First-principles data

| Formula | Case | Method | Remark | ¹¹⁵In quadrupolar coupling constant C_Q [MHz] |
|---|---|---|---|---|
| a-InGaZnO4 cooled at a rate of 3 × 10¹² K/s | In atom (bonded to 6 O; 3.90 Å from the defect) (the higher in coupling of 2 such) at an O vacancy holding one H (charge -1; as H on metal; the missing O was bonded to 1 In, 1 Ga and 1 Zn; nearest metals In at 1.7 Å, Ga at 1.8 Å, Zn at 2.1 Å, Zn at 2.8 Å and Ga at 3.1 Å) | HSE06 on r2SCAN geometries | such values missed their lab check, which had only other elements; a learned potential made the glass; metals trap two of the electrons, and in HSE06 such forms are almost never as stable as charge +1 | 232 |